1. HfZrNb2O8 (#121): PBEsol excess enthalpy over a mechanical mixture of P-4m2 ZrNbO4 and P-4m2 HfNbO4 0.069 meV/atom